Task: estimate the HSE06 on r2SCAN geometries result for a Zn atom (bonded to 4 O at 1.89 to 2.27 Å) in underdense amorphous InGaZnO4 of density 5.53 g/cm³ (melt-quench model no. 6, without defects) (remark: such values missed their lab check; a learned potential made the glass).
Answer: C_Q(⁶⁷Zn) 46.3 MHz